BaSrCaFeS6 in P42/mmc | SOGGA (remark: doubtful: it includes the strain energy of another functional's geometry) | ΔE_f: -1.12 eV per atom
C12Cl8N4S2 in C2/m | rVV10 | ΔE_f: 0.19 eV per atom
TiRhCo2 in P4/mmm | WC (remark: doubtful: it includes the strain energy of another functional's geometry) | ΔE_f: -0.38 eV per atom
PdGe in F-43m | r2SCAN meta-GGA | ΔE_f: 0.04 eV per atom
C6H8N2O2 in P21/c | rVV10 | ΔE_f: -0.17 eV per atom
Cs2SiF6 in Fm-3m | DFT-LDA | ΔE_f: -3.39 eV per atom [measured: formation enthalpy = -2801 kJ/mol (298 K)]
Hg5MgS3Se3 in P3m1 | HSE06 hybrid DFT (remark: doubtful: it includes the strain energy of another functional's geometry) | ΔE_f: -0.45 eV per atom
TiVO4 in Pmc21 | MS2 (remark: doubtful: it includes the strain energy of another functional's geometry) | ΔE_f: -2.80 eV per atom
MnRu2Sb in Fm-3m | HSE06 hybrid DFT | ΔE_f: -0.39 eV per atom
ordered Sn1.75Si0.25C in P3m1 | DFT (PBEsol) | ΔE_f: 0.63 eV per atom
Nb2Al in I4/mmm | HSE06 hybrid DFT | ΔE_f: -0.22 eV per atom
Ga5N2PAs2 in Imm2 | DFT (PBEsol) | ΔE_f: -0.24 eV per atom